formula	system	method	remark	harmonic wavenumber [cm-1]
amorphous SiO2 with 4.1 OH per nm²	band of the Si-O stretch of OH bonded to Si (mixed with the motion of the slab's own bonds; bend of OH bonded to Si; the higher in wavenumber of 2 such; one mode per cell) at the reacting site after the step O-H* + O-Si(nPr)Cl2* → (O)2Si(nPr)Cl* + HCl (earlier: Si(nPr)Cl3 binds at O-H and loses Cl as HCl), 1.5 nm² cell	GGA-PBEsol	such values missed their lab check in r2SCAN+rVV10; one small patch, and a learned potential made the glass; the product may have lower forms	1022